Pt2Pd2GeSi3 (space group Pm, #6), +3% uniaxial deformation along [001], cell otherwise fixed by PBEsol -> density of states within about 0.4 eV of the Fermi level 0.281 states/eV per atom, energy relative to the unstrained cell 10.33 meV/atom, uniaxial stress, positive in tension 7.130 GPa
HfRuTi2O8 (space group C2/m, #12), cell parameters taken from HfZrTi2O8 by WC -> density of states within about 0.4 eV of the Fermi level 0.294 states/eV per atom, spin polarisation near the Fermi level -68.18 %, largest spin moment on one atom 1.342 μB
krutaite (CuSe2) by PBEsol -> density of states within about 0.4 eV of the Fermi level 0.560 states/eV per atom
PbRuO4 (space group Cmmm, #65), P = 12 GPa by LDA -> density of states within about 0.4 eV of the Fermi level 0.568 states/eV per atom, largest spin moment on one atom 0.844 μB
CaSi6 (space group Cmcm, #63) by LDA -> density of states within about 0.4 eV of the Fermi level 0.254 states/eV per atom
VSn2 (space group Fddd, #70), +1.6% strain applied along the [010] axis by LDA -> density of states within about 0.4 eV of the Fermi level 0.698 states/eV per atom
Ti3CoSi8 (space group Pm-3m, #221), cell parameters taken from CoNi3Si8 by r2SCAN -> density of states within about 0.4 eV of the Fermi level 0.526 states/eV per atom
CeNiPdAl3 (space group P63/mmc, #194) by LAK -> density of states within about 0.4 eV of the Fermi level 1.059 states/eV per atom